| compound | symmetry | method | result |
|---|---|---|---|
| Ga₉Ag₂Ca₃ | Pmmn | r2SCAN meta-GGA | G 40 GPa; E 99 GPa |
| AlGaTi₄N₂ (10-10) | P-6m2 | RPBE | ΔE_ads(OH) at the RPBE level -1.49 eV; RPBE ΔE_ads(*Cl) -1.83 eV; DFT-RPBE adsorption energy of atomic chlorine minus that of OH -0.339 eV |
| ZnCaSeS | P3m1 | HSE06 hybrid DFT | calculated band gap E_g 2.6 eV |
| Ga₃Rh₂Sr (001) | Cmcm | RPBE | ΔE_ads(CO) at the RPBE level -2.11 eV |